Computed values

[r2SCAN+D4] WTe2O7 in No. 31: calculated band gap = 3.50 eV
[HSE06] GeTe in No. 198: calculated band gap = 0.84 eV [lab value: GeTe (amorphous): optical gap = 0.7 eV (298 K, Tauc extrapolation, optical absorption)]